PBEsol (partly with r²SCAN force constants) + T-matrix and Boltzmann transport gives substitutional Na on the C site (Na_C) in zinc-blende SiC (charge +2, 1 unpaired electron, Na relaxed off the site, no free-carrier scattering, 1e20 defects/cm³) (remark: the same calculation in r2SCAN missed its lab check on dopants that give free carriers; the defect's scattering is probably a little low; leaves out scattering by the defect's spin or reorientation; from a small supercell, whose images affect the defect strongly; rough, as an atom is too loosely held to be harmonic) a lattice thermal conductivity κ_L at 300 K for a boundary mean free path of 20 nm of 26.7 W/m·K, a lattice thermal conductivity κ_L at 300 K for a boundary mean free path of 100 nm of 52.8 W/m·K and a lattice thermal conductivity κ_L at 300 K for a boundary mean free path of 1000 nm of 81.8 W/m·K.